First-principles data

r2SCAN predicts that Al$_5$Cu$_3$NiIr in P4mm has a density of states within about 0.2 eV of the Fermi energy of 0.285 states/eV per atom, a stiffness matrix element C12 of 137.0 GPa and a stiffness matrix element C44 of 118.8 GPa.
PBEsol predicts that Ni$_3$PdPt$_2$ in P2/m (at the lattice parameters of Co$_2$PdNi$_3$) has a density of states within about 0.2 eV of the Fermi energy of 1.590 states/eV per atom, a spin polarisation of the electronic states near the Fermi level of -28.94 % and a maximum site-projected spin moment of 0.496 μB.
PBEsol gives NiCu6In in P-6m2 (on the lattice of AuCu6In) a density of states within about 0.2 eV of the Fermi energy of 0.442 states/eV per atom.
r2SCAN predicts that K$_2$N$_2$Cl in C2/m has a density of states within about 0.2 eV of the Fermi energy of 0.528 states/eV per atom.
MVS gives Pd$_6$Se in R-3m (remark: doubtful: the average over energy may be far from the value at the Fermi level itself, and can even change the other way) a density of states within about 0.2 eV of the Fermi energy of 0.833 states/eV per atom.
HSE06 gives Lu3PdNi2 in P4/mmm (+2% biaxial strain in the (100) plane) a density of states within about 0.2 eV of the Fermi energy of 0.501 states/eV per atom, an elastic strain energy of 9.186 meV/atom and a mean biaxial stress (tension positive) of 4.022 GPa.
r2SCAN gives VTaSi in P-62m a density of states within about 0.2 eV of the Fermi energy of 0.292 states/eV per atom, a spin polarisation of the electronic states near the Fermi level of -17.47 % and a maximum site-projected spin moment of 1.293 μB.
LDA gives Ru$_3$Nb in I4/mmm a density of states within about 0.2 eV of the Fermi energy of 1.079 states/eV per atom and an avg. Fermi velocity v$_F$ of 4.354 10⁵ m/s.
rev-vdW-DF2 predicts that Zr$_3$S$_2$Se$_2$Te$_2$ in P-3m1 ((0001)-plane biaxial strain: +2%, cell clamped out of plane) has a density of states within about 0.2 eV of the Fermi energy of 0.201 states/eV per atom, an elastic strain energy of 7.792 meV/atom and a mean biaxial stress (tension positive) of 2.312 GPa.
HSE06 predicts that In$_4$Ag$_5$Ni in C2/m ((001) plane strained biaxially by +1.2%) has a density of states within about 0.2 eV of the Fermi energy of 0.360 states/eV per atom and a mean biaxial stress (tension positive) of 0.964 GPa.
rev-vdW-DF2 predicts that NbPb2S5Se in P3m1 (on the lattice of NbSn2S5Se) has a density of states within about 0.2 eV of the Fermi energy of 0.335 states/eV per atom.
r2SCAN predicts that ordered Ta$_{1.5}$Nb$_{1.5}$W in Imm2 has a density of states within about 0.2 eV of the Fermi energy of 1.039 states/eV per atom.
LDA gives Mn6Ge2P in P-62m (no spin) a density of states within about 0.2 eV of the Fermi energy of 1.404 states/eV per atom.
WC gives Ag2ZnSi2 in C2/m a density of states within about 0.2 eV of the Fermi energy of 0.325 states/eV per atom.
PBEsol predicts that Nb5Mo3 in P4/mmm (-2.4% uniaxial strain along [001], other dimensions held) has a density of states within about 0.2 eV of the Fermi energy of 0.752 states/eV per atom, an elastic strain energy of 12.05 meV/atom and a uniaxial stress (+ tensile, − compressive) of -9.421 GPa.
r²SCAN+D3(BJ) gives Ti$_3$TeSe in Cmcm (at the lattice parameters of V$_3$TeSe) (remark: doubtful) a density of states within about 0.2 eV of the Fermi energy of 0.484 states/eV per atom.
HSE06 predicts that ordered BaZn$_{0.5}$Mg$_{0.5}$ in Imm2 has a density of states within about 0.2 eV of the Fermi energy of 0.891 states/eV per atom and an avg. Fermi velocity v$_F$ of 3.603 10⁵ m/s.
PBEsol gives NiCo$_5$Al$_2$ in I4/mmm a density of states within about 0.2 eV of the Fermi energy of 1.407 states/eV per atom, a spin polarisation of the electronic states near the Fermi level of -75.31 %, a maximum site-projected spin moment of 1.300 μB and an orbital magnetic moment μ$_L$ of the most magnetic species of 0.078 μB.
r2SCAN gives Sc2Fe2Al in Immm a density of states within about 0.2 eV of the Fermi energy of 0.833 states/eV per atom, a spin polarisation of the electronic states near the Fermi level of -25.42 %, a VRH shear modulus G of 27.57 GPa, an E$_{Hill}$ of 74.15 GPa, a maximum site-projected spin moment of 2.159 μB and a Poisson's ratio (Voigt–Reuss–Hill average) of 0.345.
r2SCAN predicts that Pd$_2$NpSi$_2$ in I4/mmm ((110) plane strained biaxially by +3.6%) (remark: not the ground state) has a density of states within about 0.2 eV of the Fermi energy of 0.673 states/eV per atom, a spin polarisation of the electronic states near the Fermi level of 21.21 %, an elastic strain energy of 25.68 meV/atom and a mean biaxial stress (tension positive) of 6.476 GPa.
PBEsol predicts that Cr$_3$W$_2$N$_5$ in P-6m2 has a density of states within about 0.2 eV of the Fermi energy of 0.763 states/eV per atom.
vdW-DF2 predicts that Ti3Cr2C2N3 in I4mm (at 8 GPa) has a density of states within about 0.2 eV of the Fermi energy of 0.432 states/eV per atom, a spin polarisation of the electronic states near the Fermi level of 11.74 % and a maximum site-projected spin moment of 2.480 μB.
r2SCAN gives CoIr$_2$Mo in Ama2 (ε = +3% along [100], all other strain components zero) a density of states within about 0.2 eV of the Fermi energy of 0.552 states/eV per atom, a spin polarisation of the electronic states near the Fermi level of 1.92 %, a maximum site-projected spin moment of 1.660 μB, an elastic strain energy of 20.63 meV/atom and a uniaxial stress (+ tensile, − compressive) of 15.65 GPa.
HSE03 predicts that Zr2Ir2SnAl in P-6m2 (on the lattice of Zr2Ir2GaAl) has a density of states within about 0.2 eV of the Fermi energy of 0.511 states/eV per atom.